DFT results

| crystal | space group | theory | remark | result |
|---|---|---|---|---|
| Mn6Zn2CN | P4/mmm | r²SCAN | the magnetic order is undecided | maximum local moment m_max 3.29 μB; magnetization 0.54 T; absolute spin polarisation at the Fermi level 16 %; lowest energy among non-FM spin configurations, referenced to FM -18 meV per magnetic atom |
| titanium antimonide (Ti5Sb3) | Pnma, orthorhombic | r²SCAN | the magnetic order is undecided | maximum local moment m_max 0.41 μB; magnetization 0.00 T; absolute spin polarisation at the Fermi level 0.00 % |
| Fe-Ga-Sn compound Fe3GaSn2 | P6/mmm, hexagonal | r²SCAN | - | maximum local moment m_max 2.47 μB; magnetization 0.00 T; absolute spin polarisation at the Fermi level 0.00 %; lowest energy among non-FM spin configurations, referenced to FM -16 meV per magnetic atom |
| beryllium palladium oxide (Be31PdO32) | P1, triclinic | r²SCAN | the magnetic order is undecided | maximum local moment m_max 1.07 μB; magnetization 0.05 T; lowest energy among non-FM spin configurations, referenced to FM 0.0 meV per magnetic atom |